According to r2SCAN, Ti₆Mo₂Fe₁₁ (P-6m2) has a V/N of 14 Å3/atom.
According to HSE06, PbFe2O4 (P21) has a heat of formation of -1.5 eV atom⁻¹.